PBEsol run on GeO6PbW in P2, monoclinic finished: hole eff. mass (directional harmonic avg.) = 2.906 m₀
PBEsol run on SiO2 in P3121, +3.6% biaxial strain in the (0001) plane, other dimensions held finished: minimum optical phonon frequency ω_min at the Γ point (imaginary modes negative) = 95.35 cm^-1, ⟨ε∞⟩ = 2.402, orientationally averaged refractive index in the long-wavelength limit = 1.550, ne − no = -0.002 [experiment: unstrained SiO2 (quartz, P3121): refractive index = 1.553 (at 589.3 nm, 293 K), size of the birefringence = 0.009 (amethyst quartz); unstrained SiO2 (α-quartz, P3121): electronic permittivity = 2.4]
GLLB-SC run on Li2O4W in Fd-3m, cubic, under biaxial strain of +1.2% in the (001) plane finished: calculated lowest direct bandgap = 7.134 eV
PBEsol run on Cl2HfN2Zr, two-dimensional crystal finished: unit-cell edge length a = 3.572 Å, average distance from each atom to its closest neighbor = 2.316 Å, thickness d from the bottommost to the topmost atom = 6.173 Å
PET-OMat-S (machine-learned potential) run on Co3GePtSi3 in R3, rhombohedral, under biaxial strain of -0.75% in the (11-20) plane finished: cell volume per atom = 12.1 Å3/atom
PBEsol run on NiPtV in Pmmm, orthorhombic, under biaxial strain of -1.5% in the (001) plane finished: cell volume per atom = 12.4 Å3/atom
rev-vdW-DF2 run on SSeSn2Te2 in P3m1, trigonal finished: cell volume per atom = 27.9 Å3/atom
optB88-vdW run on CdZnTe2 in P3m1 (remark: doubtful: it includes the strain energy of another functional's geometry) finished: ΔHf = -0.51 eV per atom
GW (G₀W₀@LDA) run on O3W in Pm-3m, cubic, under biaxial strain of +1.6% in the (001) plane finished: calculated energy gap = 1.06 eV [experiment: unstrained O3W (monoclinic, P21/c): band gap = 2.8 eV]
r2SCAN+rVV10 run on RuSi2 in Fm-3m, cubic, fixed NiSi2 cell finished: D(E) averaged from about 0.2 eV below to about 0.2 eV above EF = 0.577 states/eV per atom, Fermi velocity averaged over the Fermi surface = 6.684 10⁵ m/s
PBEsol run on W2C in Pnnm finished: cell volume per atom = 12.3 Å3/atom
PBEsol run on B4 MgO, +3.38% shear deformation between [1-100] and [11-20] finished: average distance from each atom to its closest neighbor = 1.972 Å, shortest O–neighbor distance in the first coordination shell = 1.972 Å, maximum first-shell O–neighbour separation r_max = 1.993 Å